Calculated properties

Within PBEsol, Mg<sub>3</sub>Cd<sub>2</sub>BeZn<sub>2</sub>S<sub>8</sub> (Cmm2) is found to have a ΔH<sub>mix</sub> relative to Mg<sub>3</sub>Cd<sub>2</sub>Zn<sub>3</sub>S<sub>8</sub> (Cmm2) and Mg<sub>3</sub>Cd<sub>2</sub>Be<sub>3</sub>S<sub>8</sub> (Cmm2) of -5.629 meV per atom.